First-principles data

Q: What does PBEsol give for N_1 on Rh(110)?
A: The distance to the nearest Rh atom (at the easiest hop's saddle) is 1.91 Å, the height above the clean surface's outermost atom (at the easiest hop's saddle) is 0.59 Å, the Bader charge (at the easiest hop's saddle) is -0.74 e and the magnitude of its Hirshfeld spin moment (at the easiest hop's saddle) is 0.00 μB.